DFT results

Q: What does rigid-ion Morse (force field) give for Mg2SnGeO6 (space group R3) (under 8 GPa)?
A: The lowest zone-center optical phonon frequency (negative if imaginary) is 190.3 cm⁻¹.

Q: What does MACE-MPA-0 (machine-learned potential) give for MgSn5O6 (space group Cm)?
A: The lowest zone-center optical phonon frequency (negative if imaginary) is 42.56 cm⁻¹.

Q: What does GGA-PBE give for CuAlTe2 (space group R-3m)?
A: The lowest zone-center optical phonon frequency (negative if imaginary) is 50.34 cm⁻¹.

Task: estimate the PET-OMat-S (machine-learned potential) result for CsRe2P2 (space group I4/mmm).
Answer: lowest zone-center optical phonon frequency (negative if imaginary) 49.36 cm⁻¹

Q: What does GGA-PBE give for D022 tantalum trialuminide (space group I4/mmm) (+2% [001] uniaxial strain, lateral dimensions fixed)?
A: The lowest zone-center optical phonon frequency (negative if imaginary) is 147.6 cm⁻¹.

Task: estimate the GGA-PBEsol result for Si2GeSn (space group P-4m2) (uniaxial strain ∥ [001]: -1%).
Answer: lowest zone-center optical phonon frequency (negative if imaginary) 69.82 cm⁻¹

Q: What does r²SCAN give for SnSi3O8 (space group C2/m)?
A: The lowest zone-center optical phonon frequency (negative if imaginary) is 181.6 cm⁻¹, the average electronic part of the relative permittivity is 3.497 and the long-wavelength refractive index n∞ averaged over polarisation directions is 1.870.

Q: What does PET-OMat-S (machine-learned potential) give for Cd2SeTe (space group P3m1) (biaxially strained by -1.5% in the (0001) plane)?
A: The lowest zone-center optical phonon frequency (negative if imaginary) is 30.29 cm⁻¹.

Q: What does PBE+D3 give for Mg3ZnSe4 (space group Cmmm)?
A: The lowest zone-center optical phonon frequency (negative if imaginary) is 45.65 cm⁻¹.

Task: estimate the PET-OMAD-S (machine-learned potential) result for SiGe (space group P3m1).
Answer: lowest zone-center optical phonon frequency (negative if imaginary) 66.22 cm⁻¹

Q: What does GGA-PBE give for L12 NbRu3 (space group Pm-3m) (biaxially strained by -2.4% in the (001) plane)?
A: The lowest zone-center optical phonon frequency (negative if imaginary) is 141.6 cm⁻¹.

Task: estimate the PET-OMat-S (machine-learned potential) result for In2Ga4P3As3 (space group P3m1).
Answer: lowest zone-center optical phonon frequency (negative if imaginary) 31.39 cm⁻¹